Calculated properties

Compound; System; Method; Remark; Result
two-atom system of uncharged Nb and Os in free space; lowest-energy electronic solution found, interaction potential in units of the bare nucleus–nucleus Coulomb energy; scalar-relativistic r2SCAN; not checked against measurements; "screening function at an interatomic distance of 0.35 Å 0.0815; screening function at an interatomic distance of 0.4 Å 0.0639; screening function at an interatomic distance of 0.45 Å 0.0503; screening function at an interatomic distance of 0.5 Å 0.0394; screening function at an interatomic distance of 0.6 Å 0.0252; screening function at an interatomic distance of 0.7 Å 0.0168"
an isolated pair of neutral F and Bi atoms; lowest electronic state found, the interaction energy over the bare nuclei's repulsion; scalar-relativistic r2SCAN; "not checked against measurements; lacks spin-orbit coupling, which matters here"; "screening function at an interatomic distance of 0.9 Å 0.0125; screening function at an interatomic distance of 1 Å 0.00872; screening function at an interatomic distance of 1.1 Å 0.00583; screening function at an interatomic distance of 1.2 Å 0.00372; screening function at an interatomic distance of 1.3 Å 0.00223; screening function at an interatomic distance of 1.4 Å 0.00119"
two-atom system of uncharged Cd and Ta in free space; lowest-energy electronic solution found, interaction potential in units of the bare nucleus–nucleus Coulomb energy; scalar-relativistic r2SCAN; not checked against measurements; "screening function at an interatomic distance of 0.9 Å 0.00739; screening function at an interatomic distance of 1 Å 0.00509"
two-atom system of uncharged Be and Fe in free space; lowest-energy electronic solution found, interaction potential in units of the bare nucleus–nucleus Coulomb energy; scalar-relativistic r2SCAN; not checked against measurements; "screening function at an interatomic distance of 0.35 Å 0.144; screening function at an interatomic distance of 0.4 Å 0.117; screening function at an interatomic distance of 0.45 Å 0.0963; screening function at an interatomic distance of 0.5 Å 0.0801; screening function at an interatomic distance of 0.6 Å 0.0547; screening function at an interatomic distance of 0.7 Å 0.0362"
two-atom system of uncharged Na and Ca in free space; lowest-energy electronic solution found, interaction potential in units of the bare nucleus–nucleus Coulomb energy; scalar-relativistic r2SCAN; not checked against measurements; "screening function at an interatomic distance of 0.125 Å 0.434; screening function at an interatomic distance of 0.15 Å 0.381; screening function at an interatomic distance of 0.2 Å 0.294; screening function at an interatomic distance of 0.25 Å 0.230; screening function at an interatomic distance of 0.3 Å 0.186; screening function at an interatomic distance of 0.35 Å 0.155"
an isolated pair of neutral F and La atoms; lowest electronic state found, the interaction energy over the bare nuclei's repulsion; scalar-relativistic r2SCAN; "not checked against measurements; r2SCAN's free La atom has a configuration that isn't the lowest in CCSD(T)"; "screening function at an interatomic distance of 1.4 Å 0.000666; screening function at an interatomic distance of 1.5 Å -0.000137; screening function at an interatomic distance of 1.6 Å -0.000734"
two-atom system of uncharged Rh and In in free space; lowest-energy electronic solution found, interaction potential in units of the bare nucleus–nucleus Coulomb energy; scalar-relativistic r2SCAN; not checked against measurements; "screening function at an interatomic distance of 0.35 Å 0.0947; screening function at an interatomic distance of 0.4 Å 0.0743; screening function at an interatomic distance of 0.45 Å 0.0601; screening function at an interatomic distance of 0.5 Å 0.0496; screening function at an interatomic distance of 0.6 Å 0.0340; screening function at an interatomic distance of 0.7 Å 0.0226"
two-atom system of uncharged Cd and Ir in free space; lowest-energy electronic solution found, interaction potential in units of the bare nucleus–nucleus Coulomb energy; scalar-relativistic r2SCAN; "not checked against measurements; lacks spin-orbit coupling, which matters here"; "screening function at an interatomic distance of 1.8 Å 0.000270; screening function at an interatomic distance of 2 Å 8.85e-05; screening function at an interatomic distance of 2.2 Å -2.76e-06; screening function at an interatomic distance of 2.4 Å -4.43e-05"
two-atom system of uncharged As and Nb in free space; lowest-energy electronic solution found, interaction potential in units of the bare nucleus–nucleus Coulomb energy; scalar-relativistic r2SCAN; not checked against measurements; "screening function at an interatomic distance of 0.7 Å 0.0228; screening function at an interatomic distance of 0.8 Å 0.0159; screening function at an interatomic distance of 0.9 Å 0.0114; screening function at an interatomic distance of 1 Å 0.00819; screening function at an interatomic distance of 1.1 Å 0.00587; screening function at an interatomic distance of 1.2 Å 0.00417"
two-atom system of uncharged N and Pd in free space; lowest-energy electronic solution found, interaction potential in units of the bare nucleus–nucleus Coulomb energy; scalar-relativistic r2SCAN; not checked against measurements; "screening function at an interatomic distance of 0.15 Å 0.341; screening function at an interatomic distance of 0.2 Å 0.267; screening function at an interatomic distance of 0.25 Å 0.209; screening function at an interatomic distance of 0.3 Å 0.163; screening function at an interatomic distance of 0.35 Å 0.130; screening function at an interatomic distance of 0.4 Å 0.105"
an isolated pair of neutral Mn and Cu atoms; lowest electronic state found, the interaction energy over the bare nuclei's repulsion; scalar-relativistic r2SCAN; not checked against measurements; "screening function at an interatomic distance of 1.2 Å 0.00338; screening function at an interatomic distance of 1.3 Å 0.00231; screening function at an interatomic distance of 1.4 Å 0.00151; screening function at an interatomic distance of 1.5 Å 0.000934; screening function at an interatomic distance of 1.6 Å 0.000524; screening function at an interatomic distance of 1.8 Å 1.78e-05"
two-atom system of uncharged Sb and Au in free space; lowest-energy electronic solution found, interaction potential in units of the bare nucleus–nucleus Coulomb energy; scalar-relativistic r2SCAN; not checked against measurements; "screening function at an interatomic distance of 0.4 Å 0.0599; screening function at an interatomic distance of 0.45 Å 0.0470; screening function at an interatomic distance of 0.5 Å 0.0377; screening function at an interatomic distance of 0.6 Å 0.0254; screening function at an interatomic distance of 0.7 Å 0.0171; screening function at an interatomic distance of 0.8 Å 0.0116"